Simulation summary

With DFT-PBEsol, we obtain for tetragonal Ga2SiSe(110) surface (I-42d, #122) (film 10.0 angstroms in thickness) an ionization potential of 4.98 eV.
With MS-PBEl, we obtain for Ag substituting for Mg in Mg2InSbN4 (Pmn21) (1 in 16) a M_tot per cell of 0.999 μ_B and a maximum site-projected spin moment of 0.273 μ_B.
With DFT-HSE06, we obtain for the (001) surface of Ru2CoAl2 (I4/mmm) (21.1 Å film) a DOS near E_F (about ±0.2 eV) of 0.130 states/eV per atom, a spin polarization ratio near the Fermi energy of 85.84 % and a maximum site-projected spin moment of 2.454 μ_B.
With rVV10, we obtain for a sheet of CuAlTe2 (Pm) (1 layer) a cleaving energy of 0.37 J/m^2.
Calculations on monoclinic Co2Ni3Al2(100) surface (C2/m, #12) (film 7.5 angstroms in thickness) with DFT-PBEsol yield a work function φ of 4.32 eV.
Calculations on a V_Au^{0} center (next to 3 Au, 4 Rh and 7 Zn) in trigonal Rh2Au3Zn4 (P-3m1, #164) (relative to the pure elements, supercell of 36 atoms) with DFT-PBEsol yield a formation energy E_f of 0.76 eV.
Calculations on a Se_S center (site 1 of 2) in monoclinic Ba2CaB2S6 (C2/m, #12) (1 of 18 replaced) with DFT-HSE06 (remark: doubtful: it includes the strain energy of another functional's geometry) yield a substitution energy of 0.40 eV.
Calculations on Y6Ni2Li3CuAl6 (P-6) with PET-OMat-S (machine-learned potential) yield a formation energy per atom of -0.37 eV/atom.
Calculations on trigonal ScGa2F9 (P-3m1, #164) with DFT-r2SCAN (remark: doubtful: two programs disagree under PBEsol) yield a calculated E_g of 6.70 eV.
Calculations on a Cu_Zn center (site 4 of 4) in monoclinic Hg3Zn4Te7 (Cm, #8) (1 of 12 replaced) with vdW-DF2 (remark: doubtful: it includes the strain energy of another functional's geometry) yield a substitution energy of 0.96 eV.
With DFT-PBEsol, we obtain for a neutral Sn-on-Ru antisite in La3Ru2Sn7 (P2/m) (24-atom cell) a DOS near E_F (about ±0.4 eV) of 0.555 states/eV per atom.
With DFT-r2SCAN, we obtain for a neutral Sc vacancy in ScInGa2N4 (R-3m) (32-atom cell) a mean radial displacement of the defect's first coordination shell (positive outward) of 0.096 Å and a greatest distance moved by any host atom of 0.116 Å.
With DFT-r2SCAN, we obtain for trigonal Ta4Nb2Si2C7P (P3m1, #156) (two widely spaced dopants) an a-axis lattice constant of 6.629 Å, a c of 11.65 Å and a d_min(P–P) of 4.755 Å.
With DFT-HSE06, we obtain for orthorhombic BaMg2Te3 (Immm, #71) a calculated E_g of 1.58 eV.
With optB88-vdW, we obtain for tetragonal Sc3CoIn2 (P4/mmm, #123) (remark: doubtful: a missing or small moment may come from starting with too little spin, or none) a magnetization M of 0.08 μB/atom.
Calculations on a Zr_Ti center (5-fold site) in monoclinic HfTi2GeO8 (Cm, #8) (1 of 6 replaced) with DFT-PBEsol yield a calculated maximum gap around the Fermi energy of 2.708 eV and a calculated ε(lowest unoccupied) − ε(highest occupied) of 2.708 eV.
Calculations on tetragonal BSi2As(110) surface (I-42d, #122) (film 3.6 angstroms in thickness) with TASK yield an ionization potential of 4.91 eV.
Calculations on the (10-11) surface of Mo3N2 (R-3c) (4.2 Å film) with DFT-PBEsol yield a work function φ of 3.88 eV.
Calculations on monoclinic TaV2N (C2/m, #12) with HLE17 yield a DOS near E_F (about ±0.2 eV) of 0.680 states/eV per atom and a mean carrier speed at the Fermi energy of 2.877 10⁵ m/s.
With DFT-r2SCAN, we obtain for tetragonal Ca3Mg4(101) surface (I4/mmm, #139) (film 11.1 angstroms in thickness) a mean nearest-neighbour (NN) spacing of 3.217 Å, a film thickness t from the outermost nuclear positions of 10.22 Å and a minimum distance between any two atoms of 3.016 Å.
Calculations on orthorhombic Ca2MgNi2O6 (Amm2, #38) with DFT-PBEsol yield a formation energy per atom of -1.88 eV/atom.
Calculations on orthorhombic PtAg(010) surface (Pmmn, #59) (film 4.7 angstroms in thickness) with DFT-PBEsol yield a work function φ of 5.36 eV.
With DFT-r2SCAN, we obtain for cubic BaSrMgIn(110) surface (F-43m, #216) (film 5.8 angstroms in thickness) a work function φ of 2.57 eV.
With optB88-vdW, we obtain for a Cl_Se center (site 2 of 2) in rhombohedral NaCrSe2 (R3m, #160) (1 of 14 replaced) a M_tot per cell of 22 μ_B and a maximum site-projected spin moment of 3.400 μ_B.
Calculations on a V_Ca^{0} center (next to 2 Ag and 6 Ga) in orthorhombic Ca6AgGa5 (Cmmm, #65) (relative to the pure elements, supercell of 36 atoms) with PET-OMAD-S (machine-learned potential) yield a formation energy E_f of 1.50 eV.
With rMS-RPBEl, we obtain for a two-dimensional (2D) nanosheet of 1T''-vanadium ditelluride (layer count 1) a magnetization M of 0.43 μB/atom.
Calculations on monoclinic HfTa3Pt4Si4 (Pm, #6) with DFT-r2SCAN yield an average distance from Hf to its 15 nearest neighbors of 2.995 Å and an average distance from Ta to its 15 nearest neighbors of 2.980 Å.
Calculations on hexagonal lithium peroxide(11-20) surface (P-6m2, #187) (film 7.8 angstroms in thickness) with DFT-PBEsol yield an electron affinity (EA) of 2.65 eV.
Calculations on a Fe_Pt^{0} center in cubic Fe4RhPt (F-43m, #216) (relative to the pure elements, supercell of 24 atoms) with DFT-HSE06 (remark: doubtful: it includes the strain energy of another functional's geometry) yield a formation energy E_f of 0.56 eV.
Calculations on triclinic Y4SeS7 (P1, #1) with r²SCAN+D3(BJ)-ATM yield a volume of 23.1 Å^3/atom.
Calculations on monoclinic mercury(II) oxide (C2/c, #15) with HSEsol yield a calculated E_g of 2.23 eV. In experiments on HgO (Pnma), the band gap is 2.15 eV (300 K).
Calculations on H substituting for O in Zn2SiO4 (I-42d) (1 in 16) with DFT (LDA) yield a calculated maximum gap around the Fermi energy of 2.291 eV and a calculated ε(lowest unoccupied) − ε(highest occupied) of 0.000 eV. Measurements on undoped Zn2SiO4 (willemite, R-3) find a band gap of 5.4 eV.